r2SCAN gives V$_{Hf}^{0}$ (3-fold site) in Hf$_{4}$ZnN$_{2}$ in P2$_{1}$/m (periodic cell with 28 atoms) a density of states N(E) averaged over approximately E$_{F}$ ± 0.4 eV of 0.372 states/eV per atom.

HSE06 gives a neutral Se vacancy (site 4 of 6) in Hg4SiSe6 in Cc (44-atom cell) a calculated largest eigenvalue gap in the neighborhood of the Fermi level of 1.213 eV and a calculated energy separation between the highest filled and lowest empty states of 1.213 eV.

r²SCAN+D3(BJ) predicts that BeZn$_{4}$Te$_{5}$ in R3m has a calculated largest eigenvalue gap in the neighborhood of the Fermi level of 2.146 eV and a calculated energy separation between the highest filled and lowest empty states of 2.146 eV.

PBEsol+DMFT gives Ga$_{Co}$ in Mn$_{2}$CoAl in F$\bar{4}$3m (1 out of 8) a largest long-lived d-shell local moment in the paramagnetic state of 3.284 μ_B and a largest instantaneous d-shell magnetic moment of 3.507 μ_B.